Simulation summary

Compound  Case  Method  Mean bond length from Cu to hydroxide [Å]  Mean number of hydrogen bonds donated to the outer waters  Mean number of hydrogen bonds accepted from the outer waters
[Cu(OH)4]2− in water  square planar, doublet  B3LYP-D4/C-PCM with 12 explicit outer waters  1.966  2.5  8